First-principles data

Formula, Space group, Case, Theory, Remark, Result
Y2Ir4CuP3, P-4m2, "Te substituting for P (4-fold site), 1 in 12", HSE12s, "doubtful: the average over energy may be far from the value at the Fermi level itself, and can even change the other way", D(E) averaged from about 0.4 eV below to about 0.4 eV above EF 0.241 states/eV per atom
C54 titanium disilicide, "Fddd, No. 70", -, LDA, -, D(E) averaged from about 0.4 eV below to about 0.4 eV above EF 0.356 states/eV per atom
Hf₂ZrN (hafnium zirconium nitride), "Pnna, No. 52", "Zrᵢ⁰ center, 32-atom cell", vdW-DF3-opt1, -, D(E) averaged from about 0.4 eV below to about 0.4 eV above EF 0.650 states/eV per atom
Nb5VMoMn, Amm2, -, BEEF-vdW, -, D(E) averaged from about 0.4 eV below to about 0.4 eV above EF 1.014 states/eV per atom
TiAl3-type Pd3In, I4/mmm, "Mg substituting for In, 1 in 8", HSE06, -, D(E) averaged from about 0.4 eV below to about 0.4 eV above EF 0.303 states/eV per atom
LaNNi₂Sb, "Cmcm, No. 63", -, HSE06, -, D(E) averaged from about 0.4 eV below to about 0.4 eV above EF 0.398 states/eV per atom
SrPdSi (strontium palladium silicide), "P2₁3, No. 198", -, r²SCAN, -, D(E) averaged from about 0.4 eV below to about 0.4 eV above EF 0.278 states/eV per atom
Ti₃Zn₃N (titanium zinc nitride), "Fd3̄m, No. 227", "vanadium-for-Ti substitution, 1 in 12", WC, -, D(E) averaged from about 0.4 eV below to about 0.4 eV above EF 0.695 states/eV per atom
C₈NbSi₄Zr₃, "Pm, No. 6", "P_{C} center (site 1 of 8), 1 in 16", HISS, -, D(E) averaged from about 0.4 eV below to about 0.4 eV above EF 0.202 states/eV per atom
Pd₂P (palladium phosphide), "P31m, No. 157", "Hᵢ⁰ center, 27-atom cell", r²SCAN, -, D(E) averaged from about 0.4 eV below to about 0.4 eV above EF 0.438 states/eV per atom
AuSbTe₂, "Cmmm, No. 65", "Auᵢ⁰ center, 32-atom cell", PBEsol, -, D(E) averaged from about 0.4 eV below to about 0.4 eV above EF 0.465 states/eV per atom
HfTiV₃Mo₂ intermetallic, "C2/m, No. 12", -, PBEsol, -, D(E) averaged from about 0.4 eV below to about 0.4 eV above EF 1.339 states/eV per atom; Ti₂V₃Mo₂–Hf₂V₃Mo₂ mixing energy (R3̄m endmembers as reference) 4.582 meV atom⁻¹